DFT results

With HSE06, we obtain for the point defect Va_Al^0 (next to 8 Ru) in Ru4Al3B2 (ruthenium aluminum boride) [#123] (36-atom supercell) a density of states N(E) averaged over approximately E_F ± 0.4 eV of 0.263 states/eV per atom. Calculations on an ordered In0.2Al0.8As0.6Sb0.4(010) slab [#44] (4.2 Å thick layer) with HSE12s yield a calculated minimum vertical band gap of 1.992 eV. With r2SCAN, we obtain for the point defect Ru_Rh in Sc-Rh-In compound Sc3Rh2In3 [#189] (site fraction 1/6) a density of states N(E) averaged over approximately E_F ± 0.4 eV of 0.601 states/eV per atom. With LDA, we obtain for the point defect Co_P (site 1 of 5) in BeP2 (beryllium phosphide) [#15] (site fraction 1/48) (remark: doubtful: it includes the strain energy of another functional's geometry) a substitutional energy of 2.44 eV. With PBEsol, we obtain for a (100)-oriented surface of Ag-Cu compound Ag3Cu [#129] (8.5 Å thick layer) a work function Φ of 4.39 eV. With r2SCAN, we obtain for the Cu-Hf-Bi compound CuHf2Bi3 [#115] a lattice parameter a of 4.026 Å and a cell length c of 8.715 Å. Calculations on V14PdIr [Pm-3m] with PBEsol yield a Hill-averaged shear modulus G_H of 55.78 GPa, a Hill Young's modulus E_H of 154.2 GPa, a maximum phonon frequency at Γ (simulation cell) of 334.7 1/cm, an E_mix (ref. V7Ir and V7Pd, both Im-3m) of -3.780 meV/atom, a Poisson's ratio (Hill) of 0.382 and a polycrystalline P-wave velocity of 6.015 km s⁻¹. With optPBE-vdW, we obtain for the point defect Zr_Hf (site 1 of 2) in Hf-Fe-Pt compound Hf3FePt12 [#123] (site fraction 1/6) a density of states N(E) averaged over approximately E_F ± 0.4 eV of 0.534 states/eV per atom, a DOS spin polarization near E_F of -29.46 %, a total spin moment per cell of 9.495 μ_B and a largest local magnetic moment (spin contribution) of 3.356 μ_B. With r2SCAN, we obtain for HfCrAuSi2 (hafnium chromium gold silicide) [#119] a calculated band gap E_g of 0.00 eV. With PET-OMat-S (machine-learned potential), we obtain for a (010)-oriented surface of Ti-Ag-Al compound Ti2AgAl3 [#65] (18.6 Å thick layer) a surface formation energy of 1.73 J m⁻². Calculations on the point defect Si_Sn in CaSnO3 (calcium tin oxide) [#148] (site fraction 1/8) with r2SCAN yield a substitutional energy of -2.13 eV. Calculations on the point defect S_Te^0 (site 1 of 2) in ordered AgGaS0.5Te1.5 [#5] (32-atom supercell) with r2SCAN yield a mean outward relaxation of the nearest neighbours around the defect of -0.228 Å and a maximum host-atom displacement of 0.293 Å. With HSEsol, we obtain for an isolated sheet of HfVS2Se2 [#8] (1L) a total magnetic moment per atom of 0.19 Bohr magnetons per atom. With PBEsol, we obtain for a (11-20)-oriented surface of RbTlZn2Sb2 (rubidium thallium zinc antimonide) [#164] (6.8 Å thick layer) an electron affinity χ of 3.38 eV. With PBEsol, we obtain for the point defect Sb_Si in ordered MgSn0.5Si0.5N2 [#82] (1-in-4 doping, with -1.5% equibiaxial strain parallel to (001)) a calculated max. energy gap near E_F of 1.687 eV and a calculated gap between the highest occupied and lowest unoccupied levels of 0.000 eV. With HSE06, we obtain for a neutral Ni vacancy (site 3 of 3) in PtNi5Al6 [Pmmm] (24-atom cell, from the pure elements) (remark: doubtful: it includes the strain energy of another functional's geometry) a formation energy E_f of 1.06 eV.